Na2H4GaO4Cl in P4/nmm by DFT (PBEsol) -> isotropic shear modulus μ (Hill approximation) 16.39 GPa, E_Hill 42.22 GPa, second-order elastic constant C11 50.84 GPa, second-order elastic constant C12 22.63 GPa, second-order elastic constant C13 25.83 GPa
Sr5Bi2OSe in P4/mmm, tetragonal by MACE-MPA-0 (machine-learned potential) -> lowest zone-center optical phonon frequency (negative if imaginary) 26.50 1/cm